First-principles data

We ran transition-state theory on ωB97M-V//PBE0-D3(BJ) on the gas-phase reaction Si(OMe)3(OiPr) → Si(OH)(OMe)3 + propene (remark: not checked against measurements) and found that its log10(k∞/s⁻¹) at 200 °C is -14.0, its log10(k∞/s⁻¹) at 300 °C is -9.1 and its log10(k∞/s⁻¹) at 400 °C is -5.7.

When the second intermediate in the aqueous cleavage of the Si-Si bond of SiH(OH)-SiH2 in the ring SiH(OH)(SiH2)3 (a cluster model of amorphous silicon) by HF2⁻ (3 further explicit waters, etchant at 1 mol/L, associative path; at this point: with the bond broken and a new group on the center) is calculated with B3LYP-D4/C-PCM, the Si-Si bond distance (bond to the leaving group) is 4.170 angstrom, the Si–F distance to the incoming group is 1.643 angstrom and the entering group–reaction centre–leaving group bond angle is 154 deg.

When the aqueous-phase ligand substitution [Zn(H₂O)₆]²⁺ + C₆H₅O₃⁻ → [Zn(C₆H₅O₃)(H₂O)₄]⁺ + 2 H₂O (ligand, in any protonation state: maltolate) is calculated with LC-ωPBE-D3(BJ)/SMD//B3LYP-D4 with no outer waters (remark: the same calculation in ωB97M-V/SMD missed its lab check; the method's mean absolute error on like measurements is 8.8 log units), the log stability constant (log₁₀ K) at 25 °C is 15.5.

We ran r²SCAN-D4/SMD//B3LYP-D4 on Ge–Si bond cleavage in Ge(SiH₃)(OH)₂-SiH₃ (SiGe cluster model) by OH⁻ and N(CH₃)₄⁺ in aqueous solution (explicit solvation by 3 extra waters, 1 molar etchant in preassociated form, associative channel) (remark: this method missed its lab check) and found that its free energy of the product complex with respect to the isolated reactants at 25 °C is -23.3 kJ mol⁻¹.

When a 5-atom Cu cluster on TiN(111) terminated by a complete NH layer at the positions of the next N layer (lowest-energy structure lying parallel to the surface) is calculated with r²SCAN+rVV10 (remark: a lower flat form between the capping groups may have been missed; an idealized termination), the minimum Cu-Cu interatomic distance in the cluster is 2.28 angstrom, the nearest-neighbor distance to a surface H atom is 2.35 angstrom, the net Bader charge of the cluster is -0.27 e, the net Hirshfeld spin moment of the cluster is 0.0 Bohr magnetons and the binding energy of the cluster to the surface, relative to the free cluster in the same frozen geometry (positive if bound) is 1.62 eV.

When the Σ3 (221̄)//(001) asymmetric tilt boundary about [11̄0] in body-centered cubic niobium is calculated with r2SCAN, the min. Nb-Nb interatomic distance, d_min is 2.51 angstrom.

We ran DLPNO-CCSD(T)/CBS//B3LYP-D4 plus ωB97M-V/SMD solvation on the cleavage of the Ga–As bond by aqueous OH⁻ in the Ga(OH)₂(H₂O)-AsH₂ cluster model of GaAs (1 further explicit water, etchant at 1 mol/L, hydrolysis) (remark: this method missed its lab check; in ωB97M-V/SMD it lies below a neighboring minimum, so is no barrier from that side; includes the metal's uptake of water; the metal may hold too few waters; with so few waters the separated reactants lie too high, so the etchant seems too reactive) and found that its Gibbs free energy change from the isolated reactants to the second transition state (hydrogen transfer) at 25 °C is 5.8 kJ mol⁻¹.

We ran RPBE//rev-vdW-DF2 on a cyclo[CH(SiH₃)CHCHCHCH] adsorbate on Ni-terminated Ni₂Si(100) in the δ phase (setting with b < a < c) (remark: the same calculation in rev-vdW-DF2 missed its lab check) and found that its E_ad (negative = bound) is -1.58 eV and its formation energy relative to SiH₄(g), CH₄(g) and H₂(g) is 5.09 eV.

We ran rev-vdW-DF2 on cyclo[C(CHCH)CH(O)CHCHCHCH]* + O* → cyclo[C(CHC)CH(O)CHCHCHCH]* + OH* on Ru(101̄1) (remark: not checked against measurements) and found that its reaction energy for separately adsorbed reactants and products is 0.17 eV.

We ran r2SCAN on La,W co-doped antipolar orthorhombic Pbca HfO₂ with 12.5% La and 6.25% W on the cation sites (σ = 0, single SQS configuration, Hf₂₆La₄W₂O₆₄) (remark: not checked against measurements) and found that its theoretical band gap E_g (counting any defect levels) is 2.72 eV.

We ran rev-vdW-DF2 on Al(CH₂CHCH₂)Cl* → AlCl* + CH₂CHCH₂* on Al/Ir-terminated IrAl(110) (remark: this method puts whole depositions too far uphill) and found that its reaction energy for separately adsorbed reactants and products is -0.46 eV.

We ran PBE0-D3(BJ)/SMD//B3LYP-D4 on the cleavage of the Si–Si bond in the Si cluster model Si(OH)₃-SiH₃ by aqueous OH⁻ (associative pathway, 3 additional explicit waters, etchant concentration 1 mol/L) (remark: this method missed its lab check) and found that its Gibbs energy of activation at 25 °C taken as the largest increase from the reactants or any preceding minimum is 53.9 kJ mol⁻¹ and its lg(k/s⁻¹) per bond from Eyring theory at 25 °C and c(etchant) = 1 mol/L is 3.3.

When Te-substituted brookite TiO₂ (2 Te replacing Ti per 8 formula units) (single SQS, relaxed to zero stress) is calculated with r²SCAN+rVV10 (remark: this method missed its lab check; these methods wrongly put other TiO2 phases below rutile; the brookite cell's phonons weren't tested), the total-energy difference (this phase minus rutile) is -19.3 meV per formula unit.

When the etch step (*O)2Si(OH)2 + H2O(g) + H2O(g) → (*O)Si(OH)3 + *OH + H2O(g) (H2O breaking the Si-O back bond, with a second H2O as the proton's relay; once the site has reacted with 1 H2O) on amorphous SiO₂ with a surface OH concentration of 4.1 × 10¹⁴ cm⁻² (Si site, reactant r(Si-O) = 1.62, 1.63, 1.63, 1.64 Å, rupture of the 1.63 Å bond, A_cell = 1.45 nm²) is calculated with rev-vdW-DF2//r²SCAN+rVV10 (remark: not checked against measurements; one patch of a glass that a learned potential made; one site of one small amorphous model; the surface is metastable, as it has a lower form), the ΔE_ads of the co-adsorbed reactant pair (negative if favorable) is -1.34 eV, the E(separated products) − E(separated reactants) is -0.39 eV, the reaction energy from separated reactants to separated products at the most favorable site found is -0.55 eV, the adsorbed product complex energy with respect to the isolated reactants is -0.93 eV and the desorption energy of the gas-phase product is 0.54 eV.

When pseudomorphic Zn on monolayer WS2 is calculated with r²SCAN+rVV10, the epitaxial strain vs. relaxed hcp (0001) of the film material (tension > 0) is 22.2 % and the in-plane misfit strain with respect to fcc (111) of the same atomic volume (positive in tension) is 16.6 %.

We ran harmonic transition-state theory on RPBE//rev-vdW-DF2 on the reaction NH2* + O* → NH* + OH* on Co/Si-terminated CoSi2(110) and found that its log10 k_fwd (s⁻¹ per site, unit coverages) at 200 °C is 5.8, its log10 k_fwd (s⁻¹ per site, unit coverages) at 300 °C is 7.0, its log10 k_fwd (s⁻¹ per site, unit coverages) at 400 °C is 7.8 and its common logarithm of the rate constant of the back reaction in s⁻¹ per site, at 300 °C and unit coverages is 12.1.

We ran rev-vdW-DF2 on an ordered monolayer of the carboxylic acid C7H6O2 (R-COOH → RCOO* + ½ H2, R = phenyl) on Mo(110) (clean surface) (4.77 molecules/nm², 2 per cell) (remark: a carboxylate has bent over, and binds through its carbon too) and found that its mean number of surface anchoring bonds is 4 per molecule, its avg. bond length, adsorbate O to substrate Mo is 2.14 angstrom and its avg. bond length, adsorbate C to substrate Mo is 2.50 angstrom.

We ran r2SCAN on a Ga atom (neighbours O at 1.83, 1.85, 1.85 and 1.88 Å; nearest metal Ga at 2.81 Å; 2.61 Å from the defect) at interstitial H (charge 0; as H on metal; nearest metals Zn at 1.8 Å, Ga at 2.4 Å, Ga at 2.6 Å, Ga at 3.1 Å and Ga at 3.3 Å) in amorphous In-Ga-Zn oxide (In:Ga:Zn = 1:3:2) (remark: a learned potential made the glass; this method's Ga and In couplings were 30 to 70% too small in two measured radicals; the isotropic part lacks core polarization; this form is never the stable one in HSE06) and found that its isotropic average Tr(A)/3 of the ⁶⁹Ga hyperfine tensor is -24.0 MHz, its smallest-magnitude principal component of the ⁶⁹Ga HFC tensor is -23.1 MHz, its ⁶⁹Ga hyperfine tensor eigenvalue of second-largest magnitude is -23.9 MHz and its ⁶⁹Ga hyperfine coupling A_zz (largest-magnitude principal value) is -24.9 MHz.

When an In atom (bonded to 5 O and 1 H; to 6 O without the defect; 1.84 Å from the defect) at an O vacancy holding two H (charge 0; as two H on metals; the missing O was bonded to 3 In; nearest metals In at 2.0 Å, In at 2.2 Å, In at 2.5 Å, Zn at 2.6 Å and In at 3.6 Å) in amorphous indium gallium zinc oxide with an atomic ratio of In:Ga:Zn = 3:1:1 is calculated with r2SCAN (remark: such values missed their lab check, which had only other elements; a learned potential made the glass), the ¹¹⁵In NQCC (C_Q) is 126 MHz and the quadrupolar asymmetry is 0.69.

When an O atom (bonded to 1 In, 2 Ga and 1 Zn at 1.85 to 2.62 Å) in amorphous In-Ga-Zn oxide (In:Ga:Zn = 2:2:1) (defect-free, quenched sample 6) is calculated with HSE06 on r²SCAN geometries (remark: such values missed their lab check; a learned potential made the glass), the ¹⁷O quadrupole coupling constant (C_Q) is -4.23 MHz.

We ran r²SCAN+rVV10 on a TiN(001)/P4mm-BaTiO₃(001)/TiN(001) capacitor under short-circuit boundary conditions (16 cation planes thick, ending in TiO2 below and BaO above, rock-salt TiN strained to fit the film, abrupt single-domain model, polarized toward the top interface, planes counted from the interface that the polarization points away from) (remark: not checked against measurements; the electrode is strained by up to 6.1%) and found that its PDOS of cation plane 7 at the Fermi level is 0.064 per eV per cation, its PDOS of cation plane 8 at the Fermi level is 0.0011 per eV per cation, its PDOS of cation plane 9 at the Fermi level is 0.096 per eV per cation, its PDOS of cation plane 10 at the Fermi level is 0.0016 per eV per cation, its PDOS of cation plane 11 at the Fermi level is 0.15 per eV per cation and its PDOS of cation plane 12 at the Fermi level is 0.0024 per eV per cation.

When O vacancy in the vicinity of the a-InGaZnO₄/a-SiO₂ interface (model no. 2) (1.8 Å into the amorphous SiO2 from interface 2, total charge +2, reaction: H in the O vacancy + H on a nearby anion → the vacancy + H2) is calculated with HSE06 (remark: one path at one site in one model; not checked against measurements), the E_TS − E_IS is 1.70 eV, the reverse barrier is 1.07 eV and the reaction energy (negative = exothermic) is 0.63 eV.

We ran rev-vdW-DF2//r²SCAN+rVV10 on the reaction H* → H(g) (desorption of a radical) at a surface C atom on H-passivated 4H-SiC(0001̄) (slab model with a 0.98 nm² lateral cell) (remark: not checked against measurements) and found that its desorption energy is 4.52 eV.

When dissociative ionization of gas-phase RuF₆ by electron impact to give RuF₅⁺ + F + 2e⁻ is calculated with B2GP-PLYP-D3(BJ)//ωB97X-D3(BJ) (remark: not checked against measurements), the thermochemical threshold at 0 K is 13.92 eV.